1. bare TiN(100) versus amorphous Si3N4 with 4.3 NH2 and 4.3 NH per nm², initial uptake of bis(ethylcyclopentadienyl)ruthenium after the inhibitor 1,3-dimethylimidazol-2-ylidene (100 Pa; a full layer wherever it stays), precursor at 10 Pa: transition-state theory on r2SCAN+rVV10 (no better than guessing on published processes) (remark: this method missed its lab check on sticking probabilities; first steps on ideal surfaces, not a film's selectivity; one patch of a glass that a learned potential made; the limits are for a further step that takes 1 s or no time; the slab has a lower form; this approach missed its lab check on selectivity; uptake on Si3N4 is rough; uptake on TiN(100) is rough) lower bound on log₁₀(r_TiN(100)/r_Si3N4) at 150 °C 16.6, upper limit of the common logarithm of the ratio of the uptake rate on the (100) surface of TiN to that on Si3N4 at 150 °C 21.8